Calculated properties

At the HSE06@PBE level, SnCdO<sub>2</sub> (space group #11) (at 12 gigapascals) shows a theoretical VBM–CBM gap of 0.53 eV.